Calculated properties

PET-OMAD-S (machine-learned potential) predicts that tetragonal V₃Mo₄ (I4/mmm) ((110) in-plane biaxial strain of +0.75%) has a V/N of 14.3 Å3/atom. r²SCAN+D4 gives monoclinic C₂H₄N₂S₂ (P2₁/c) (under 3 GPa pressure) a V/N of 10.5 Å3/atom. LDA gives beta-InSe (P63/mmc) a V/N of 27.8 Å3/atom. PET-OMat-S (machine-learned potential) predicts that monoclinic In₅GaNAs₅ (Cm) has a V/N of 26.0 Å3/atom. r²SCAN predicts that chalcopyrite CuBS₂ ((100) in-plane biaxial strain of +1.6%) has a V/N of 14.3 Å3/atom. MACE-MPA-0 (machine-learned potential) predicts that trigonal CdCu₇O₈ (P3m1) has a V/N of 12.1 Å3/atom. SevenNet-0 (machine-learned potential) gives monoclinic NbPtAg₃Pd (C2/m) a V/N of 16.8 Å3/atom. vdW-DF-cx predicts that V2O (P-3m1) has a V/N of 10.3 Å3/atom.